## α-In2Se3 vdW bilayer stacked AcBbA BcCaB with fourfold coordination in the two inner cation planes, ε_xx = ε_yy = -2%, atomic planes listed from the bottom, A/B/C for anions and a/b/c for cations
optB86b-vdW results
remark: not checked against measurements; a layer's own planes slip at some shifts, so it may keep its form only by symmetry; sensitive to the choice of valence shells
interlayer spacing between the facing atomic planes: 3.077 Å